| compound | symmetry | case | method | remark | result |
|---|---|---|---|---|---|
| Y3PTe2 | P-3m1, trigonal | (10-10) surface, t_film = 14.3 Å | AM05 | - | electronic density of states near the Fermi level (within about 0.2 eV) 0.543 states/eV per atom |
| CaIrGaAl intermetallic | C2/m, monoclinic | (0 0 1) surface, t_film = 7.1 Å | PBEsol | - | electronic density of states near the Fermi level (within about 0.2 eV) 0.578 states/eV per atom |
| Ru2Co2NiAl5 intermetallic | - | slab cut parallel to the (11-20) plane, film thickness ~8 Å, plane indexed on the ordered lattice | PBEsol | - | electronic density of states near the Fermi level (within about 0.2 eV) 0.720 states/eV per atom |
| WPt3 intermetallic | Pmmn, orthorhombic | - | MS-B86bl | - | electronic density of states near the Fermi level (within about 0.2 eV) 0.606 states/eV per atom |
| TiSn2TaS8 (titanium tin tantalum sulfide) | P2/m, monoclinic | two-dimensional structure, 1L | optPBE-vdW | doubtful: the cells may differ in a second way, such as a distortion that only some of them made, so their differences needn't come from the stated change | electronic density of states near the Fermi level (within about 0.2 eV) 0.215 states/eV per atom |
| LaFe2PN | Cmcm, orthorhombic | (1 0 0) surface, t_film = 7.5 Å | r2SCAN | - | electronic density of states near the Fermi level (within about 0.2 eV) 0.823 states/eV per atom |
| orthorhombic UB2C | - | - | PBEsol | - | electronic density of states near the Fermi level (within about 0.2 eV) 1.059 states/eV per atom |
| TiTa2Ru4Al intermetallic | - | slab cut parallel to the (110) plane, ca. 9 Å thick, outermost aluminum exchanged for iridium | LDA | - | electronic density of states near the Fermi level (within about 0.2 eV) 0.727 states/eV per atom |
| PtCu2 | P-3m1 | (10-10) surface, 11.6 Å film | r2SCAN | - | electronic density of states near the Fermi level (within about 0.2 eV) 0.466 states/eV per atom |
| Hf2CSb | P63/mmc, hexagonal | (11-20) surface, t_film = 5.1 Å | BEEF-vdW | - | electronic density of states near the Fermi level (within about 0.2 eV) 0.558 states/eV per atom |
| TaMn2B4 (tantalum manganese boride) | Immm, orthorhombic | (0 1 0) surface, t_film = 6.2 Å | PBEsol | - | electronic density of states near the Fermi level (within about 0.2 eV) 0.496 states/eV per atom; DOS spin polarization near EF -0.87 %; largest on-site spin moment 2.428 Bohr magnetons |
| Sn2Si3C2Ge3 | I-4m2, tetragonal | (1 0 0) surface, t_film = 5.6 Å | PBEsol | - | electronic density of states near the Fermi level (within about 0.2 eV) 0.480 states/eV per atom |
| TiSnSe4 (titanium tin selenide) | C2/m, monoclinic | two-dimensional structure, 1L | rVV10 | - | electronic density of states near the Fermi level (within about 0.2 eV) 0.238 states/eV per atom |
| Fe4Rh5Cu | P4/mmm | (101) surface, 5.8 Å film | HSE06 | - | electronic density of states near the Fermi level (within about 0.2 eV) 0.212 states/eV per atom; DOS spin polarization near EF 3.09 %; largest on-site spin moment 3.689 Bohr magnetons |
| GeSi6C | R3m | - | PBEsol | - | electronic density of states near the Fermi level (within about 0.2 eV) 0.058 states/eV per atom |
| WRhPt intermetallic | Imm2, orthorhombic | (1 0 0) surface, t_film = 4.1 Å | r2SCAN | - | electronic density of states near the Fermi level (within about 0.2 eV) 0.891 states/eV per atom |